Computed values

wurtzite zinc monoxide (P6₃mc), Ru(Zn), charge 0, spin 2, about Cs symmetry, nucleus: Zn with 4 O at 1.96 to 1.97 Å, 3.15 Å from the atom with the most spin, mean of 2 alike; r2SCAN on HSE06 geometries; CQ(⁶⁷Zn): -4.30 MHz; local spin population from Voronoi analysis: 0.013 electrons
rutile SnO2 (P42/mnm), N on O's site next to Zn on Sn's site, charge -2, spin 1/2, about C2v symmetry, nucleus: Zn with 1 N at 2.06 Å and 5 O at 2.06 to 2.14 Å, part of the defect, 2.06 Å from the atom with the most spin; HSE (remark: the sign means little, as η is near 1); CQ(⁶⁷Zn): 15.3 MHz; electric field gradient asymmetry parameter: 1
3C-SiC (F-43m), Zn on Si's site, 3C polytype, charge 0, spin 1, about C3v symmetry, nucleus: Zn with 4 C at 1.96 to 2.09 Å, part of the defect, 2.08 Å from the atom with the most spin; HSE; CQ(⁶⁷Zn): -43.9 MHz; electric field gradient asymmetry parameter: 0.00; local spin population from Voronoi analysis: 0.154 electrons; site-projected net spin of s character (PAW sphere): -0.017 electrons; p contribution to the site's PAW-sphere spin magnetisation: 0.107 electrons; d contribution to the site's PAW-sphere spin magnetisation: 0.060 electrons